First-principles data

Crystal, Space group, Method, Remark, Formation energy [eV per atom]
MgCo2B2, I4/mmm, HSE06 hybrid DFT, doubtful: it includes the strain energy of another functional's geometry, -0.1
monoclinic InGa3P2Sb2, "C2, No. 5", SCAN, doubtful: it includes the strain energy of another functional's geometry, -0.2